Computed values

Formula; Symmetry; Case; Theory; Result
scandium(III) sulfide; Fddd, No. 70; germanium substituting for scandium (Ge_Sc); the study of a defect (r²SCAN, against HSE06's band edges); defect formation energy at mid-gap under the most favorable growth conditions 1.09 eV
Al2SnO5; Cmcm, No. 63; iron substituting for aluminum (Fe_Al); the study of a defect (r²SCAN, against HSE06's band edges); defect formation energy at mid-gap under the most favorable growth conditions 0.31 eV
Ba2Y2O5; C2/m, No. 12; oxygen self-interstitial (O_i); the study of a defect (r²SCAN, against HSE06's band edges); "defect formation energy at mid-gap under the most favorable growth conditions 0.83 eV; interstitial E_f at E_F = E_g/2 (elemental chemical potential) -0.27 eV"
NiAs-type MgTe; P63/mmc; Ni on Mg's site; the study of a defect (r²SCAN+rVV10, against HSE06's band edges); defect formation energy at mid-gap under the most favorable growth conditions 0.85 eV